[LDA] t-phase (P42/nmc) ZrO2 with Al and Sc dopants on 3.12% and 3.12% of the cation sites and compensating vacancies on 1.56% of the O sublattice, fully relaxed, single Zr30AlScO63 SQS (remark: the same calculation in r2SCAN+rVV10 missed its lab check): mean static permittivity (at fixed strain) = 36.3, lowest principal static permittivity (at fixed strain) = 23.5, middle principal static permittivity (at fixed strain) = 40.2, highest principal static permittivity (at fixed strain) = 45.1
[HSE] Hf0.5Zr0.5O2:C (3.12 cat%) in the monoclinic P21/c phase, fully relaxed, single Zr16Hf15CO64 SQS: mean static permittivity (at fixed strain) = 17.5, lowest principal static permittivity (at fixed strain) = 15.2, middle principal static permittivity (at fixed strain) = 18.2, highest principal static permittivity (at fixed strain) = 19.2
[r2SCAN+rVV10 with PBEsol's Born charges and ε∞] rutile TiO2 supercell (8 formula units) with 1 Al substituting for Ti and 1 F for O, single-domain epitaxial (001) film at 0 K, biaxial strain of -2%, fixed cell, most stable of the arrangements tested, Cm phase, ideal rutile frame with a ≤ b (remark: this method missed its lab check; undoped rutile TiO2 comes out much too soft): mean static permittivity = 86.2, static permittivity normal to the film = 97.8, static permittivity along a = 80.5, static permittivity along b = 80.5, static permittivity along c = 97.7
[LDA] ZrO2 (polar orthorhombic Pca2₁) doped with Ca on 3.12% of the cation sublattice and charge-balanced by vacancies on 1.56% of O sites, (111) film, ε_xx = ε_yy = +2%, single SQS cell (Zr31CaO63) (remark: not checked against measurements): mean static permittivity (at fixed strain) = 28.3, static permittivity normal to the film (at fixed strain) = 29.6, mean optical permittivity = 5.41, static permittivity along the long axis a (at fixed strain) = 22.9, static permittivity along b (at fixed strain) = 29.6, static permittivity along the polar axis c (at fixed strain) = 32.5
[LDA] rutile TiO2 with 5 Ti replaced by Zr in a supercell of 8 formula units, one quasi-random cell, stress-free, space group Imm2, the ideal rutile cell's axes a ≤ b, single domain at 0 K and fixed strain (remark: the same calculation in r2SCAN+rVV10 missed its lab check; the cell is polar, so this may be a frozen ferroelectric's response; undoped rutile TiO2 comes out much too soft): mean static permittivity = 48.6, static permittivity along a = 46.5, static permittivity along b = 46.5, static permittivity along c = 52.7
[r²SCAN] Hf0.5Zr0.5O2:Si (6.25 cat%) in the monoclinic P21/c phase, epitaxially strained to the (001) plane of the polar phase at -3% biaxial strain, in its own lowest-energy orientation, single Hf15Zr15Si2O64 SQS (remark: not checked against measurements; the monoclinic phase is strongly distorted): mean static permittivity (at fixed strain) = 21.2, static permittivity normal to the film (at fixed strain, with its long axis along the film's normal and its twofold axis in the film's plane) = 18.3, mean optical permittivity = 4.63, lowest principal static permittivity (at fixed strain) = 16.4, middle principal static permittivity (at fixed strain) = 19.8, highest principal static permittivity (at fixed strain) = 27.4
[r2SCAN+rVV10 with PBEsol's Born charges and ε∞] (001) SrO/BaO superlattice in the rock-salt structure, 2 and 1 cation planes in turn, stress-free, space group I4/mmm, pseudocubic axes a ≤ b, single domain at 0 K and fixed strain (remark: not checked against measurements): mean static permittivity = 29.5, static permittivity normal to the layers = 35.9, static permittivity along a = 26.2, static permittivity along b = 26.2, static permittivity along c = 35.9
[r2SCAN+rVV10] orthorhombic Pca2₁ Hf0.5Zr0.5O2, (101) film, ε_xx = ε_yy = +2%, single SQS cell (Hf16Zr16O64) (remark: not checked against measurements): mean static permittivity (at fixed strain) = 25.3, static permittivity normal to the film (at fixed strain) = 22.9, mean optical permittivity = 4.90, static permittivity along the long axis a (at fixed strain) = 20.9, static permittivity along b (at fixed strain) = 28.6, static permittivity along the polar axis c (at fixed strain) = 26.5
[GGA-PBEsol] ZrO2 (polar orthorhombic Pca2₁) doped with Y on 6.25% of the cation sublattice and charge-balanced by vacancies on 1.56% of O sites, (111) film, ε_xx = ε_yy = -3%, single SQS cell (Zr30Y2O63) (remark: not checked against measurements): mean static permittivity (at fixed strain) = 27.9, static permittivity normal to the film (at fixed strain) = 27.5, mean optical permittivity = 5.42, static permittivity along the long axis a (at fixed strain) = 21.4, static permittivity along b (at fixed strain) = 27.0, static permittivity along the polar axis c (at fixed strain) = 35.3
[r2SCAN+rVV10] Nd-substituted m-phase Hf0.5Zr0.5O2 (P21/c) with a Nd cation fraction of 12.5% and a compensating O-vacancy fraction of 3.12%, fully relaxed, single Hf14Zr14Nd4O62 SQS: mean static permittivity (at fixed strain) = 18.9, lowest principal static permittivity (at fixed strain) = 16.2, middle principal static permittivity (at fixed strain) = 19.6, highest principal static permittivity (at fixed strain) = 21.0
[r2SCAN+rVV10 with PBEsol's Born charges and ε∞] perovskite modification of SrTiO3, (110) film clamped to the lattice of SrNbO3, space group Cc, pseudocubic axes a ≤ b, single domain at 0 K and fixed strain (remark: this method missed its lab check; the cell is polar, so this may be a frozen ferroelectric's response; omits the quantum motion that keeps real SrTiO3 non-polar): mean static permittivity = 79.1, static permittivity normal to the film = 75.6, static permittivity along a = 89.8, static permittivity along b = 89.8, static permittivity along c = 57.6
[GGA-PBEsol] Ti-substituted HfO2 with the tetragonal P42/nmc structure and an Ti cation fraction of 6.25%, epitaxially strained to the (111) plane of the polar phase at -3% biaxial strain, in its own lowest-energy orientation, single Hf30Ti2O64 SQS (remark: the same calculation in r2SCAN+rVV10 missed its lab check; the tetragonal cell is distorted, and is tetragonal only on average; linear only in small fields): mean static permittivity (at fixed strain) = 47.3, static permittivity normal to the film (at fixed strain, with its fourfold axis at about 55° to the film's normal) = 61.7, lowest principal static permittivity (at fixed strain) = 16.4, middle principal static permittivity (at fixed strain) = 42.7, highest principal static permittivity (at fixed strain) = 82.7
[LDA] perovskite cell of 8 SrTiO3 units with 4 of its strontium atoms replaced by calcium, one quasi-random cell, stress-free, space group Pmm2, pseudocubic axes a ≤ b ≤ c, single domain at 0 K and fixed strain (remark: the same calculation in r2SCAN+rVV10 missed its lab check; the perovskite cell's tilts and polarity may come from its cation order; a very soft mode makes the permittivity uncertain along one axis; the cell is polar, so this may be a frozen ferroelectric's response; omits the quantum motion that keeps real SrTiO3 non-polar): mean static permittivity = 163, static permittivity along a = 106, static permittivity along b = 341, static permittivity along c = 42.2
[r²SCAN] Ba-substituted m-phase Hf0.5Zr0.5O2 (P21/c) with a Ba cation fraction of 3.12% and a compensating O-vacancy fraction of 1.56%, epitaxially strained to the (001) plane of the polar phase at -3% biaxial strain, in its own lowest-energy orientation, single Zr16Hf15BaO63 SQS (remark: not checked against measurements): mean static permittivity (at fixed strain) = 18.1, static permittivity normal to the film (at fixed strain, with its long axis along the film's normal and its twofold axis in the film's plane) = 16.0, mean optical permittivity = 4.74, lowest principal static permittivity (at fixed strain) = 15.5, middle principal static permittivity (at fixed strain) = 19.1, highest principal static permittivity (at fixed strain) = 19.6
[LDA] polar orthorhombic ZrO2 containing Sn on 3.12% of cation sites and uncompensated V_O on 3.12% of O sites, fully relaxed, single Zr31SnO62 SQS (remark: not checked against measurements): mean static permittivity (at fixed strain) = 26.5, mean optical permittivity = 5.97, static permittivity along the long axis a (at fixed strain) = 23.0, static permittivity along b (at fixed strain) = 28.3, static permittivity along the polar axis c (at fixed strain) = 28.1
[r²SCAN] t-phase (P42/nmc) ZrO2 with Al and Gd dopants on 6.25% and 6.25% of the cation sites and compensating vacancies on 3.12% of the O sublattice, fully relaxed, single Zr28Al2Gd2O62 SQS (remark: the same calculation in r2SCAN+rVV10 missed its lab check): mean static permittivity (at fixed strain) = 34.3, lowest principal static permittivity (at fixed strain) = 28.7, middle principal static permittivity (at fixed strain) = 31.6, highest principal static permittivity (at fixed strain) = 42.5